compound & symmetry & functional & optical anisotropy Δn & refractive index n & measured \\
\hline
Ga2Te5 & I4/m & r2SCAN, of the electrons alone, at long wavelengths & 0.643 & 3.610 & - \\
scandium carbodiimide & C2/m & r2SCAN, of the electrons alone, at long wavelengths & 0.747 & 2.099 & - \\
NaAuSe & Cmcm & r2SCAN, of the electrons alone, at long wavelengths & 0.537 & 2.432 & - \\
Ba1 Li1 P1 & P-6m2 & r2SCAN, of the electrons alone, at long wavelengths & 0.403 & 2.776 & - \\
K2 S2 Te1 & Imm2 & r2SCAN, of the electrons alone, at long wavelengths & 0.816 & 2.250 & - \\
In2TeSeCl2 & Cm & r2SCAN, of the electrons alone, at long wavelengths & 0.356 & 2.246 & - \\
Li1 Pb2 Rb1 Te3 & P-6m2 & r2SCAN, of the electrons alone, at long wavelengths & 0.557 & 2.916 & - \\
KCuZrS3 & Cmcm & r2SCAN, of the electrons alone, at long wavelengths & 0.848 & 2.692 & - \\
Br2 Se2 Sn3 & R-3m & r2SCAN, of the electrons alone, at long wavelengths & 0.999 & 3.468 & - \\
thallium tetrachloroaurate & P4/mcc & r2SCAN, of the electrons alone, at long wavelengths & 0.460 & 2.225 & - \\
thallium magnesium chloride & Pnma & r2SCAN, of the electrons alone, at long wavelengths & 0.007 & 1.886 & - \\
As1 O6 Sb3 & P1 & r2SCAN, of the electrons alone & 0.199 & 2.107 & - \\
NaBeH3 & R-3c & HSE06, of the electrons alone, at long wavelengths & 0.010 & 1.584 & - \\
Hf1 Hg1 S3 & C2/m & r2SCAN, of the electrons alone & 0.913 & 2.824 & - \\
B2 F7 Rb1 & P-42_1m & r2SCAN, of the electrons alone, at long wavelengths & 0.012 & 1.351 & - \\
F5 K1 Lu1 Na1 & Ama2 & r2SCAN, of the electrons alone, at long wavelengths & 0.020 & 1.432 & - \\
Lu1 Na1 O6 Ti2 & R3 & HSE06, of the electrons alone, at long wavelengths & 0.176 & 2.031 & - \\
Br1 Cd1 I1 & P3m1 & r2SCAN, of the electrons alone & 0.209 & 2.072 & - \\
Ag2IF·H2O & P2_1 & r2SCAN, of the electrons alone, at long wavelengths & 0.379 & 2.136 & - \\
chromium(VI) oxide & Cmcm & r2SCAN, of the electrons alone, at long wavelengths & 0.496 & 2.033 & CrO3 (Ama2): refractive index = 1.722 (film, at 248 nm) \\
KSbTe2 & R-3m & r2SCAN, of the electrons alone & 1.416 & 3.440 & - \\
potassium fluoborate & F-43m & r2SCAN, of the electrons alone, at long wavelengths & 0.000 & 1.315 & KBF4 (Pnma): size of the birefringence = 0.001; KBF4 (avogadrite, Pnma): refractive index = 1.3 (at 589 nm) \\
Pb2 Po1 Se1 & R-3m & r2SCAN, of the electrons alone, at long wavelengths & 0.135 & 4.957 & - \\
I2 O2 Ta1 Tl1 & P4/mmm & r2SCAN, of the electrons alone, at long wavelengths & 0.268 & 2.620 & - \\